LiF2H(10-10) slab (R-3m), 4.3 Å thin film
functional: GGA-PBEsol
surface energy γ: 0.60 J/m2

Ag3Cu7 (P4/mmm), (101) surface, 11.2 Å film
functional: r²SCAN
surface energy γ: 1.47 J/m2

Co2Pd6Ni(001) slab (Fmmm), 11.4 Å thin film
functional: GGA-PBEsol
surface energy γ: 2.15 J/m2

Zr6AuAg(100) slab (I4/mmm), 4.5 Å thin film
functional: GGA-PBEsol
surface energy γ: 1.65 J/m2

Nb3MoRu(110) slab (Cmcm), 8.7 Å thin film
functional: r²SCAN+SOC
surface energy γ: 2.84 J/m2

IrCoGe2 (P4/mmm), (110) surface, 6.2 Å film
functional: PET-OMat-S (machine-learned potential)
surface energy γ: 0.77 J/m2

Ti3Ag (P4/nmm), (100) surface, 4.3 Å film
functional: HSE03
remark: doubtful: it includes the strain energy of another functional's geometry
surface energy γ: 1.83 J/m2

TaMn2Ge(110) slab (Fm-3m), 6.2 Å thin film
functional: GGA-PBEsol
surface energy γ: 2.37 J/m2

CdZn2S3(11-20) slab (R3m), 3.9 Å thin film
functional: BLYP
remark: doubtful: it includes the strain energy of another functional's geometry
surface energy γ: 0.27 J/m2

MgInBi (F-43m), (110) surface, 7.4 Å film
functional: r²SCAN
surface energy γ: 0.48 J/m2

AlSb (aluminum antimonide) (P42/mnm), (100) facet, 11.2 Å thin film
functional: GGA-PBEsol
surface energy γ: 0.37 J/m2

Pb4AsI5(100) slab (C2/m), 9.6 Å thin film
functional: r²SCAN
surface energy γ: 0.07 J/m2